Computed values

BrLaSi (P-3m1, #164) by r²SCAN+D4 → bulk modulus 29 GPa
ordered In0.125Al0.875N (Cm, #8) by r²SCAN → bulk modulus 199 GPa
CaFe2O4-type strontium indium oxide by r²SCAN → bulk modulus 147 GPa
Ag3In3Mg (Ia-3d, #230) by r²SCAN → bulk modulus 64 GPa
Na2HfCl6 (R-3) by r²SCAN+rVV10 → bulk modulus 15 GPa
Na4HgSe3 (Cc) by r²SCAN+rVV10 → bulk modulus 21 GPa
ErSnZr2 (Cmcm, #63) by r²SCAN → bulk modulus 82 GPa
Ca2Cl7Cs3 (I4/mmm, #139) by r²SCAN+rVV10 → bulk modulus 24 GPa
B2 YIn (Pm-3m) by r²SCAN → bulk modulus 61 GPa
AlCo8F4O16P3 (P1, #1) by r²SCAN+U → bulk modulus 132 GPa
Ba3Hg8Sn3 (Immm, #71) by r²SCAN → bulk modulus 41 GPa
ordered ZnSn0.5Si0.5P2 (I-4, #82) by r²SCAN → bulk modulus 82 GPa
Bi2CoFeO6 (R3, #146) by r²SCAN → bulk modulus 125 GPa
Sn2Te3Tl (P-3m1, #164) by r²SCAN → bulk modulus 36 GPa
Mo24W7Zn (Fm-3m, #225) by r²SCAN → bulk modulus 276 GPa
CuNdSb2 (P4/nmm, #129) by r²SCAN → bulk modulus 74 GPa
B4ScW (Pbam, #55) by r²SCAN → bulk modulus 239 GPa
FeMo2O8Tl (Pnma, #62) by r²SCAN+U+rVV10 → bulk modulus 26 GPa
Cs2Ge3O9Ti (P63/m, #176) by r²SCAN → bulk modulus 71 GPa
Al2OY4 (I4/mmm, #139) by r²SCAN → bulk modulus 71 GPa
GaO6TaTi (P42nm, #102) by r²SCAN → bulk modulus 236 GPa
C2Hf4Si (Cmcm, #63) by PBEsol → bulk modulus 186 GPa
C2OTi4 (C2/m, #12) by r²SCAN → bulk modulus 193 GPa
Cu2ZnGeTe2S2 (C2) by r²SCAN → bulk modulus 66 GPa